Task: estimate the r²SCAN with HSE06 band edges result for a Ta-site vacancy (V_Ta) in Li2TaNbO6 [#146] (in the growth that favours it most).
Answer: defect formation energy at the valence band maximum (q = +3) 2.88 eV, defect formation energy at the valence band maximum (q = +2) 3.43 eV, defect formation energy at the valence band maximum (q = 0) 6.30 eV, defect formation energy at the valence band maximum (q = -1) 8.77 eV, defect formation energy at the valence band maximum (q = -2) 11.47 eV and defect formation energy at the valence band maximum (q = -3) 14.25 eV

Task: estimate the r²SCAN with HSE06 band edges result for S at the P position (S_P) in beta-RuP4 (site 2i at 0.27 0.43 0.45, in the growth that favours it most) (remark: further charges may be stable).
Answer: defect formation energy at the valence band maximum (q = +1) -0.32 eV and defect formation energy at the valence band maximum (q = 0) 1.59 eV